Mg2 O5 Zn3 [I-4m2] was studied in GGA-PBEsol, where its electron effective mass m* equals 0.24 m_0.

Within PBEsol+U, Ba1 F6 Mn1 Zn1 [P312] is found to have an electron effective mass m* of 0.52 m_0.

Within r2SCAN+D4, Mg2Bi2S4BrCl [Cm] is found to have an electron effective mass m* of 0.45 m_0.

Within GGA-PBEsol, Au2 Ca1 Sb2 Sr3 [P-4m2] (remark: doubtful) is found to have an electron effective mass m* of 0.13 m_0.

Within r²SCAN, Au2 O6 Sc1 Y1 [P2/m] is found to have an electron effective mass m* of 3.09 m_0.

LaHSe2 [P21/m] was studied in r²SCAN, where its electron effective mass m* equals 1.53 m_0.

Within r²SCAN, GaAlNP [Pmc21] is found to have an electron effective mass m* of 0.28 m_0.

Within WC, zinc metavanadate [Amm2] is found to have an electron effective mass m* of 1.55 m_0.

Cs1 Na2 Rb1 S2 [P4mm] was studied in WC, where its electron effective mass m* equals 0.27 m_0.

Within HSE, WSnS2Te2 [C2] (remark: doubtful) is found to have an electron effective mass m* of 0.75 m_0.

Within r²SCAN, BaMgN12 [F222] is found to have an electron effective mass m* of 0.79 m_0.

Within r2SCAN+D4, Mg2 S3 Te1 Zn2 [Cm] is found to have an electron effective mass m* of 0.23 m_0.

Ca1 Cl1 O2 Sb1 [P21/m] was studied in TASK, where its electron effective mass m* equals 0.91 m_0.

CsRbH2Se2 [Pm] was studied in r2SCAN+SOC, where its electron effective mass m* equals 0.37 m_0.

calcium selenate [I-4] was studied in TASK, where its electron effective mass m* equals 1.71 m_0.

Within HLE17, Y2InSbO7 [Ama2] is found to have an electron effective mass m* of 0.47 m_0.